At the DFT (r2SCAN) level, diffusion of interstitial iodine in intermetallic CuAl2 [I4/mcm] (path involves Al kick-out, forming I_Al) (remark: not checked against measurements; the small cell strains the interstitial, raising its energy; the small cell strains the saddle, raising its energy; the whole cell distorts at a saddle, so it may depend much on the cell's size) shows an activation energy for migration along [001] neglecting zero-point energy of 0.66 eV and a ZPE-corrected diffusion barrier along [001] of 0.64 eV.